| compound | space group | system | theory | remark | result | measured |
|---|---|---|---|---|---|---|
| TlGaSeTe | R3m | - | PET-OMAD-S+D3(BJ) (machine-learned potential) | - | lowest optical phonon at the zone centre (negative if imaginary) 35.90 cm⁻¹ | - |
| KTaO3 | Pm-3m | - | DFT-PBE | - | density 6.808 g/cm³; mean distance to the nearest neighbour 2.181 Å; lattice constant a 4.029 Å; mean distance from the Ta site to its 6 nearest neighbours 2.014 Å | density 7.013 g/cm³ (perovskite type, X-ray cell volume), a = 3.989 Å (single crystal) |
| ordered MnSe0.5Te0.5 | R-3m | applied [11-20]–[1-100] shear of +1.2% | DFT-PBEsol | - | net magnetic moment 0.00 μB per atom | - |
| ordered Mg0.5Hg0.5Sn0.5Ge0.5O3 | R3 | - | DFT (LDA) | - | mean electron effective mass 0.20 electron masses | - |
| AsClGeYb | R3m | - | rev-vdW-DF2 | - | volume 25.2 Å³ per atom | - |
| ordered Zn0.5Hg0.5S0.5Te0.5 | P3m1 | - | Stillinger-Weber (force field) | without LO-TO splitting | highest zone-center phonon frequency 400 cm⁻¹ | - |
| Ruddlesden-Popper O4Sr2Zr | - | -2.4% uniaxial strain parallel to [001] | DFT-PBEsol | - | mean transverse strain 0.609 % | - |
| Ir2NiRhAl8 | C222 | - | DFT-PBEsol | - | volume 15.4 Å³ per atom | - |
| B6Ba2MgO12 | R-3 | - | DFT-PBE | - | mean electron effective mass 0.53 electron masses | - |
| CoPdPt2Si4 | Pm | - | DFT (r2SCAN) | - | formation energy -0.60 eV per atom | - |
| CoMnP | Pnma | - | DFT-PBEsol | - | density of states within about 0.4 eV of the Fermi level 0.585 states/eV per atom; spin polarisation near the Fermi level -12.74 %; largest spin moment on one atom 2.318 μB | - |
| S2TeZn3 | I-4m2 | -1.5% isotropic strain within the (001) plane | Stillinger-Weber (force field) | without LO-TO splitting | highest zone-center phonon frequency 448 cm⁻¹ | - |
| 4H-zinc sulphide | - | initialized in form 2 of P63mc | DFT (r2SCAN) | - | formation energy -0.98 eV per atom | ZnS (phase not stated): formation enthalpy -202.9 kJ/mol (298 K) |
| ReW3 | Immm | +1.5% uniaxial strain parallel to [001] | EAM (force field) | - | lowest optical phonon at the zone centre (negative if imaginary) 111.5 cm⁻¹ | - |
| Se4VZr | Pc | -3.6% biaxial strain in (001), no Poisson relaxation | DFT-PBEsol | - | mean distance to the nearest neighbour 2.479 Å; shortest distance from Se to its first shell of neighbours 2.375 Å; longest distance from Se to its first shell of neighbours 2.697 Å | - |
| SeSn3Te3Zn | R3m | - | DFT-PBE | - | mean electron effective mass 0.62 electron masses | - |